Simulation summary

Q: What does r²SCAN+rVV10 give for FrPb2Cl5 in #140?
A: The nearest neighbours (Pb–Cl) is 2.78 Å and the nearest neighbours (Fr–Cl) is 3.60 Å.

Task: estimate the r²SCAN+rVV10 result for La7SbBr12 in #148.
Answer: nearest neighbours (La–Sb) 3.00 Å and nearest neighbours (La–Br) 3.04 Å

Task: estimate the r²SCAN result for NaPt3B in P6/mmm.
Answer: nearest neighbours (Pt–B) 2.15 Å and nearest neighbours (Na–Na) 2.76 Å

Q: What does r²SCAN give for La3Ir8Sn in #160?
A: The nearest neighbours (Ir–Ir) is 2.66 Å, the nearest neighbours (Ir–Sn) is 2.98 Å and the nearest neighbours (La–Ir) is 3.10 Å.